formula & space group & theory & DOS at E$_F$ [per eV per atom] \\
\hline
Cu$_2$SnY$_2$ & Cmmm & r²SCAN & 0.71 \\